Simulation summary

Compound, Case, Functional, Remark, "EB(Zr 3d5/2) (adsorbate-free surface E_vac = 0, calibrated to one experimental line) [eV]"
bare monoclinic-phase ZrO2 (-111) substrate, "surface Zr atom (bonded to 6 O, and to O of the adsorbate; 1.4 Å below the adsorbate-free surface's top heavy atom; one of 2 alike) beside reacted EtCOOH (split into C3H5O2 (on Zr) and H (on O)), surface concentration Γ = 0.75 nm⁻²", HSE06 ΔSCF on r2SCAN+rVV10 geometries, "its lab check passed, but had no case like this; its calibration, in a metal, may not carry over; other products may be lower; less sure for a transition metal in a compound", 186.75